| crystal | space group | system | functional | remark | result |
|---|---|---|---|---|---|
| β-gallium(III) oxide | C2/m | beryllium–chlorine complex (Be_Ga–Cl_O), charge +1, spin 1/2, on the Ga site with 4 O at a mean 1.84 Å and the O site with 3 Ga at a mean 1.91 Å, about C1 symmetry, nucleus: Ga with 4 O at 1.82 to 1.94 Å, 1.94 Å from the atom with the most spin | PBEsol on HSE06 geometries | - | ∫(ρ↑ − ρ↓) dV over the atom's Voronoi cell -0.003 electrons |
| Ge–Ge oxidation by H2O2(aq) in the GeH2(GeH3)-GeH3 cluster model of Ge | - | single-step oxidation, etchant concentration 1 mol L⁻¹, no added explicit H2O | PBE0-D3(BJ)/SMD//B3LYP-D4 | this method missed its lab check; a closed shell was kept, though an open one is lower; B3LYP-D4 and ωB97M-V disagree, so the saddle may be misplaced; ωB97M-V's barriers for Ge and SiGe are far above those from measured etch rates | maximum Gibbs energy rise from the reactants or any minimum to a later transition state at 25 °C 158.0 kJ mol⁻¹; base-10 logarithm of the per-bond Eyring rate in s⁻¹ at 25 °C and an etchant concentration of 1 mol L⁻¹ -14.9 |
| CH2* → CH* + H* step on a η2-CuAl(001) slab with Al/Cu termination, Miller indices referred to axes b < c < a | - | - | rev-vdW-DF2 | this method missed its lab check | ETS − EIS, with the adsorbed reactant as initial state 1.59 eV |
| niobium trialuminide | I4/mmm | vacancy-mediated migration of lanthanum, substitutional on the Al site, paired with an Al vacancy, chemical potentials limited by the elemental phases or spontaneous vacancy formation, competing compounds neglected | PBEsol on r²SCAN geometries | the same calculation in r2SCAN missed its lab check; diffusion in real samples may be far faster | Q with thermal equilibrium vacancies (Nb-rich limit) 3.10 eV; Q with thermal equilibrium vacancies (Al-rich limit) 3.67 eV |
| free-standing Al2O3(010) (θ parent phase, C2/m, thickness of 10 cation layers) | - | indices for (a, b, c) = (11.8, 2.9, 5.6) Å, 3 H2O(ads) per 64 Å² on each side | r²SCAN+rVV10 | not checked against measurements | interlayer relaxation between cation layers 1 and 2 relative to the bulk (numbered from the surface, averaged over both faces) -6.4 %; interlayer relaxation between cation layers 2 and 3 relative to the bulk (numbered from the surface, averaged over both faces) 3.4 %; interlayer relaxation between cation layers 3 and 4 relative to the bulk (numbered from the surface, averaged over both faces) -0.8 %; interlayer relaxation between cation layers 4 and 5 relative to the bulk (numbered from the surface, averaged over both faces) 0.5 %; interlayer relaxation between cation layers 5 and 6 relative to the bulk (numbered from the surface, averaged over both faces) -0.2 % |
| ruthenium monosilicide | Pm-3m | under (001)[100] shear, all other stress components relaxed | r²SCAN | past the first instability in r2SCAN | strain energy at 35% shear strain 438.2 meV atom⁻¹ |
| hydrogen-passivated germanium (001) surface with 2×1 periodicity | - | reaction Si3H8(g) + H* → Si2H5* + SiH4(g) (exchange with a surface group; the molecule's Si atom gives one of its own H atoms to the leaving group, and takes the surface's) at a surface Sn atom next to Ge, 2.56 nm² supercell | RPBE//r²SCAN+rVV10 | not checked against measurements | adsorption energy before reaction (negative if bound) 0.43 eV; reaction energy ΔE, separated reactants → separated products -0.32 eV; energy of reaction from isolated reactants to adsorbed products, before any product desorbs -0.11 eV; desorption energy E_des (gaseous product) -0.21 eV |
| structurally rearranged, initially clean (001) face of monoclinic ZrO2 that has adsorbed 8.4 HF molecules per square nanometer | - | removal of one surface atom as H2O(g), 1.07 nm² supercell | r²SCAN+rVV10 | not checked against measurements; a rebuilt layer, which a real surface needn't reach; an upper bound | energy of removal at the most favourable site found, using surface ligands where any are needed 1.02 eV |
| H2O2* → OOH* + H* on Rh(111) precovered with 9.9 CO/nm² | - | supercell area of 1.01 nm² | harmonic transition-state theory on r²SCAN+rVV10//rev-vdW-DF2 | the same calculation in rev-vdW-DF2 missed its lab check on clean surfaces' barriers; the slab's lower magnetic state isn't used | log10(k1/s⁻¹), forward step, T = 200 °C 3.6; log10(k1/s⁻¹), forward step, T = 300 °C 5.2; log10(k1/s⁻¹), forward step, T = 400 °C 6.3; log₁₀ of the reaction probability per gas-surface collision at 300 °C, without blocking by the layer -3.7 |
| reaction Co(Me-amd)2(g) + 8 H2O(g) → Co(s) + 4 CO2(g) + 4 HCN(g) + 15 H2(g) | - | Me-amd: N,N'-dimethylacetamidinate | RPBE//rev-vdW-DF2 | this method missed its lab check, putting depositions too far uphill | electronic energy of reaction 8.63 eV; reaction Gibbs energy at 200 °C with all gaseous species at partial pressures of 1 bar -2.53 eV; reaction Gibbs energy at 300 °C with all gaseous species at partial pressures of 1 bar -4.21 eV; reaction Gibbs energy at 400 °C with all gaseous species at partial pressures of 1 bar -5.93 eV |
| a-InGaZnO (In:Ga:Zn = 3:1:1) | - | O atom (of a hydroxyl; neighbours In at 2.12 Å (which has 6 O), In at 2.28 Å (5 O); H at 0.984 Å; 0.98 Å from the defect) at interstitial H (charge -1; as a hydroxyl; nearest metals Ga at 2.4 Å, In at 2.5 Å, In at 2.6 Å, Ga at 2.9 Å and In at 3.1 Å) | HSE06 on r²SCAN geometries | such values missed their lab check; a learned potential made the glass; it may ionize in a larger cell; metals trap two of the electrons, and in HSE06 such forms are almost never as stable as charge +1; includes a lasting rearrangement of the glass; the sign means little, as η is near 1 | ¹⁷O quadrupole coupling constant (C_Q) 4.35 MHz; asymmetry parameter η of the electric field gradient tensor 0.99 |
| reaction Ru(C6H6)(chd)* + O* → Ru(chd)* + cyclo[CH(O)CHCHCHCHCH]* on Ru(10-11) | - | chd: 1,3-cyclohexadiene | harmonic transition-state theory on RPBE//rev-vdW-DF2 | an adsorbate's ring lies on the surface, and has nearly left its metal; only an estimate, as no saddle converged | base-10 logarithm of the per-site reverse rate constant in s⁻¹ at 300 °C and unit coverages -4.3 |